Calculated properties

crystal, system, theory, remark, ΔVL on adsorption with respect to the adsorbate-free substrate [eV]
"dried a-SiO2 with strained, exposed Si atoms and 1.4 free OH groups per nm²", "intact adsorbed HfBr4, coverage 0.69 per nm²", r²SCAN on r²SCAN+rVV10 geometries, "one small patch, and a learned potential made the glass; the surface is metastable, as it has a lower form; at best metastable, as a reacted form is lower", 0.21
Si(100)-(2×1):H with H–Si–Si–H dimers, "adsorbed product of the step Si-H* + B2H6 → Si-B2H5* + H2, coverage 0.85 per nm²", r²SCAN on r²SCAN+rVV10 geometries, the product may have lower forms, -0.08
a-InGaZnO4 (6.9 OH/nm²), "reacted HBr (split into Br (on Ga) and H (on O)), coverage 0.86 per nm²", r²SCAN on r²SCAN+rVV10 geometries, "one small patch, and a learned potential made the glass; the surface is metastable, as it has a lower form; other products may be lower", 0.37
a-Al2O3 (7.2 OH/nm²), "reacted C2H2 (turned into C2H3O (with OH from the slab, on Al)), coverage 0.90 per nm²", r²SCAN on r²SCAN+rVV10 geometries, "one small patch, and a learned potential made the glass; the surface is metastable, as it has a lower form; other products may be lower", -0.37
hydroxylated m-HfO2(-111) slab with 2.3 singly coordinated and 2.3 bridge-bonded OH groups per nm² of surface, "intact adsorbed HfCl4, coverage 0.76 per nm²", r²SCAN on r²SCAN+rVV10 geometries, "partly dissociated, with a bond stretched by over 18%; at best metastable, as a reacted form is lower; a bond of the surface opens", 1.02
clean AlN(10-10), "intact adsorbed HBr, coverage 1.08 per nm²", r²SCAN on r²SCAN+rVV10 geometries, "at best metastable, as a reacted form is lower", -0.62